Simulation summary

| Compound | Symmetry | Method | Result |
|---|---|---|---|
| hexagonal InBaGe₄N₇ | P6₃mc | DFT (r2SCAN) | cell volume per atom 13.0 Å^3/atom |
| BaCuScTe2S | Cmcm | HSE06+D3 | magnetic moment per atom 0.00 μB/atom |